DFT results

Calculations on Sn2SbTe (R-3m, No. 166) with r²SCAN+rVV10 yield a V/N of 30.9 Å3/atom.